## Ra₂AsI [R3̄m, #166], (112̄0) slab, film thickness 9.8 Å
r2SCAN+D3(BJ)-ATM results
E_vac − E_CBM: 1.8 eV

## TiNb₃Hf₃C₇ [Cm, #8], neutral C vacancy (site 2 of 7), supercell size: 42 atoms
r2SCAN meta-GGA results
density of electronic states g(E) within roughly 0.4 eV on either side of the Fermi level: 0.230 states/eV per atom

## Zn₃Mg₄O₇ [Imm2, #44]
r2SCAN meta-GGA results
unit cell dimension a: 2.996 Å
length of lattice vector b: 4.230 Å
c-axis length: 20.95 Å

## SnHf₂S₄Se₂ [Cm, #8], freestanding sheet, number of layers: 1
DFT-LDA results
remark: doubtful
ionization potential: 6.2 eV

## Mg3Pd4Sb [R-3m], neutral Mg vacancy (8-fold site), 32-atom cell, from the pure elements
r2SCAN-L results
remark: doubtful: it includes the strain energy of another functional's geometry
formation energy: 2.2 eV

## Ir₅Cr [Amm2, #38]
r2SCAN meta-GGA results
density of electronic states g(E) within roughly 0.4 eV on either side of the Fermi level: 0.874 states/eV per atom

## Al₁₁Re₄ [P1̄, #2], neutral Re antisite on the Al site (site 5 of 6), supercell size: 30 atoms
TM results
density of electronic states g(E) within roughly 0.4 eV on either side of the Fermi level: 0.287 states/eV per atom

## AlPtY₂ [P4/mmm, #123], (110) slab, film thickness 10.0 Å
r2SCAN meta-GGA results
density of electronic states g(E) within roughly 0.2 eV on either side of the Fermi level: 0.582 states/eV per atom

## MgHg4SeTe4 [Imm2], (010) surface, 6.8 Å film
GGA-PBEsol results
ionization potential: 4.9 eV

## Cd₂Cu₄Si₂Te₅S₃ [P1, #1]
GGA-PBEsol results
enthalpy of mixing ΔH_mix from the Pmn21 end members Cu₂CdSiS₄ and Cu₂CdSiTe₄: 40.25 meV/atom

## SrPdAgSi2 [I-4m2]
r2SCAN meta-GGA results
unit cell dimension a: 4.370 Å
c-axis length: 10.06 Å
theoretical density: 6.189 g/cm^3
mean NN distance: 2.638 Å
shortest interatomic distance d_min: 2.384 Å

## Ni₃Ca₂O₈ [C2/m, #12], (110) slab, film thickness 15.0 Å
HSE06 hybrid DFT results
mean NN distance: 1.884 Å
geometric slab thickness excluding atomic radii: 13.61 Å
shortest interatomic distance d_min: 1.713 Å